First-principles data

* initially bare GaN(10-10), after replacing 2 N by 3 O at 1.0 places per nm², reaction 2 N(surface) + 3 H2O(g) → 3 O(surface) + 2 NH3(g), 0.99 nm² surface cell: r2SCAN+rVV10 (remark: not checked against measurements) mean reaction energy between zero coverage and this coverage -3.16 eV
* InGaZnO4 in a low-density amorphous state at 4.75 g/cm³, O atom (neighbours Ga at 1.82 Å (which has 4 O), Zn at 1.94 Å (4 O), In at 2.16 Å (3 O); 3.03 Å from the defect) at an O vacancy (charge +1; the missing O was bonded to 2 In and 1 Zn; nearest metals In at 2.1 Å, Zn at 2.4 Å, Zn at 2.8 Å, Zn at 3.7 Å and Ga at 4.0 Å): LAK on r2SCAN geometries (remark: not checked against measurements; a learned potential made the glass; this form is never the stable one in HSE06) A_iso(¹⁷O) -89.0 MHz, smallest-magnitude ¹⁷O A-tensor principal component -77.0 MHz, intermediate-magnitude principal component of the oxygen-17 hyperfine interaction -77.0 MHz, largest-magnitude principal value of the ¹⁷O hyperfine tensor -113 MHz